mitrofanovite Pt3Te4 by DFT (PBEsol) → N(E) within ~0.4 eV of EF 0.334 states/eV per atom
NbAu2 (P6/mmm), Pd substituting for Nb, 1 in 9 by DFT (PBEsol) → N(E) within ~0.4 eV of EF 0.442 states/eV per atom
PW (P-6m2) by DFT (PBEsol) → N(E) within ~0.4 eV of EF 0.394 states/eV per atom
GaPt2Ti3 (P4/mmm), substitutional Hg impurity at the Ga site, 1 in 4 by r2SCAN+rVV10+SOC → N(E) within ~0.4 eV of EF 0.933 states/eV per atom
Ag3Ba3Mg (P-1), neutral vacant Ba site (7-fold site), 28-atom cell by r2SCAN meta-GGA → N(E) within ~0.4 eV of EF 0.665 states/eV per atom
Nb2S6V (P-31m) by rVV10 → N(E) within ~0.4 eV of EF 0.562 states/eV per atom, spin polarization near the Fermi level 15.44 %, modulus of rigidity (Hill average) 29.71 GPa, Hill-averaged Young's modulus 72.89 GPa, Γ-point frequency of the computational cell's topmost phonon branch 373.1 cm⁻¹, maximum local spin moment 1.132 μ_B
TiIr4Zn2Ga (P4/mmm), Mg substituting for Ti, 1 in 4 by DFT (PBEsol) → N(E) within ~0.4 eV of EF 0.285 states/eV per atom
NiP3Sr2Zn2 (P6_3/mmc), substitutional Au impurity at the Zn site, 1 in 12 by r2SCAN meta-GGA → N(E) within ~0.4 eV of EF 0.359 states/eV per atom
Mo3N4Ru (P-6m2), substitutional Nb impurity at the Mo site (site 1 of 4), 16.7% Nb by v2-sregTM (remark: doubtful: a reported test of magnetic order or of stability may not show what is said of it) → N(E) within ~0.4 eV of EF 0.513 states/eV per atom
HfTe2 (P6_3mc), neutral interstitial O atom, 24-atom cell by r2SCAN+D3(BJ) → N(E) within ~0.4 eV of EF 0.128 states/eV per atom
A15 IrMo3, substitutional La impurity at the Mo site, 1 in 24 by mBEEF → N(E) within ~0.4 eV of EF 1.081 states/eV per atom
Hf2Ni3Pt3 (P6_3/mmc), neutral vacant Pt site, 48-atom cell by DFT (PBEsol) → N(E) within ~0.4 eV of EF 0.236 states/eV per atom
S4Sc5Si (I4/m) by AM05 → N(E) within ~0.4 eV of EF 0.429 states/eV per atom
B4Mo3TaW4 (Amm2) by DFT (PBEsol) → N(E) within ~0.4 eV of EF 0.531 states/eV per atom
Ba2PdAg3Sb4 (P-4m2), Pb substituting for Ag (4-fold site), 1 in 12 by r2SCAN+SOC → N(E) within ~0.4 eV of EF 0.419 states/eV per atom
Cu4GaY (Cmmm), neutral vacant Cu site (6-fold site), 36-atom cell by mBEEF → N(E) within ~0.4 eV of EF 0.477 states/eV per atom
Al3Cu2RhSc3 (P-62m) by DFT (PBEsol) → N(E) within ~0.4 eV of EF 0.724 states/eV per atom
RhYZn (P31m), neutral antisite Y on the Zn sublattice, 27-atom cell by DFT (PBEsol) → N(E) within ~0.4 eV of EF 0.542 states/eV per atom
FeNb3Ta2 (Cm) by r2SCAN+rVV10 → N(E) within ~0.4 eV of EF 0.967 states/eV per atom, spin polarization near the Fermi level -3.34 %, maximum local spin moment 1.987 μ_B
CGe5Si (Imm2), substitutional In impurity at the Ge site (site 7 of 10), 5% In by r2SCAN meta-GGA → N(E) within ~0.4 eV of EF 0.113 states/eV per atom
Ag2La5Sb (I4/mcm) by HSE06 hybrid DFT → N(E) within ~0.4 eV of EF 0.959 states/eV per atom
1T-S2Ta by r2SCAN meta-GGA → N(E) within ~0.4 eV of EF 0.454 states/eV per atom
C2Ge4Si5Sn (P3m1) by HSE06 hybrid DFT → N(E) within ~0.4 eV of EF 0.041 states/eV per atom
InSb3SeTe5 (R3m) by rVV10 → N(E) within ~0.4 eV of EF 0.223 states/eV per atom